Calculated properties

r²SCAN run on ScHfZr4Si4 (space group P4/m) finished: Sc local moment = 0.22 μ_B, Hf local moment = 0.04 μ_B, Zr local moment = 0.08 μ_B
r²SCAN+U+rVV10 run on Cs3RbMn2Br9 (space group P-3m1) finished: Mn local moment = 4.31 μ_B
r²SCAN run on Fe3NiSi (space group P213) finished: Fe local moment = 2.88 μ_B, Ni local moment = 0.43 μ_B, Si local moment = -0.06 μ_B
r²SCAN run on RhPd4Pt5 (space group P4/mmm) finished: Rh local moment = 1.08 μ_B
r²SCAN run on Ba3LuPd2O9 (space group P6_3/mmc) finished: Pd local moment = 0.15 μ_B
r²SCAN run on V5CrGa2 (space group P-4m2) finished: Cr local moment = 2.40 μ_B
r²SCAN+rVV10 run on C11H9CuN2O6P (space group P-1) finished: Cu local moment = 0.68 μ_B
r²SCAN run on Rh2NiGe (space group Fmmm) finished: Ni local moment = 0.73 μ_B
r²SCAN run on Ca2Ag2F7 (space group C2/m) finished: Ag local moment = 0.31 μ_B
r²SCAN+U run on Fr2NpCl6 (space group Fm-3m) finished: Np local moment = 2.87 μ_B
r²SCAN+U+rVV10 run on TlCuCoCl4 (space group I-4) finished: Cu local moment = 0.05 μ_B, Co local moment = 2.57 μ_B, Cl local moment = 0.05 μ_B
r²SCAN+rVV10 run on Na2USnTe4 (space group P2/m) finished: U local moment = 2.18 μ_B